Computed values

Calculations on trigonal Ba₈CaSe₃Te₆ in P31m with PET-MAD-S 1.6 (machine-learned potential) yield a volume per atom of 39.8 Å3/atom.

With DFT (PBEsol), we obtain for the (10-10) surface plane of hexagonal Zr₃Co₂Cu₃ in P-62m (5.7 Å thick film) an electron work function of 3.86 eV.

Calculations on a two-dimensional crystal of monoclinic VTeI in P2₁/m (number of layers: 2) with PBEsol+SOC yield a maximum site-projected spin moment of 1.984 Bohr magnetons and a magnitude of the largest atomic orbital magnetic moment of 0.009 Bohr magnetons.

With r2SCAN meta-GGA, we obtain for a titanium dopant on a gallium site in L21 FeCo₂Ga (1/8 substitution) (remark: doubtful) a lattice parameter along the a axis of 5.690 angstrom, a mean dopant-site bond length (CN = 8) of 2.456 angstrom and a per-atom volume change ΔV/V_0 of 0.981 %.

Calculations on Sn6Si3Ge in Imm2 with optB86b-vdW yield a D(E) averaged from about 0.4 eV below to about 0.4 eV above E_F of 0.126 states/eV per atom.

Calculations on Bi substituting for S in V2CS2 in R-3m (1 in 14) with vdW-DF3-opt1 (remark: doubtful: it includes the strain energy of another functional's geometry) yield a substitutional energy of 1.21 eV.

Calculations on orthorhombic La₂TaN₃O in Immm with DFT (PBEsol) yield a lowest q = 0 optical phonon frequency ν_opt (minus sign if imaginary) of -388.9 1/cm.

Calculations on orthorhombic BaAg in Pnma with PET-OMAD-S (machine-learned potential) yield a formation enthalpy of -0.20 eV per atom.

With r2SCAN meta-GGA, we obtain for triclinic Mg₂Cd₄Te₃Se₃ in P1 a CBM effective mass of 0.14 m0.

With r2SCAN meta-GGA, we obtain for a selenium dopant on a nitrogen site in cubic InN in F-43m (1/16 substitution) a lattice parameter along the a axis of 5.071 angstrom, a mean dopant-site bond length (CN = 4) of 2.591 angstrom and a per-atom volume change ΔV/V_0 of 4.383 %.

Calculations on the (101) surface of MnPt4Ni5 in P4/m (9.2 Å film) with DFT (PBEsol) yield a D(E) averaged from about 0.2 eV below to about 0.2 eV above E_F of 1.456 states/eV per atom and a spin polarization ratio near the Fermi energy of -35.33 %.

With rev-vdW-DF2, we obtain for tetragonal Cu₄As in I4/m (remark: doubtful: it includes the strain energy of another functional's geometry) a formation enthalpy of 0.06 eV per atom.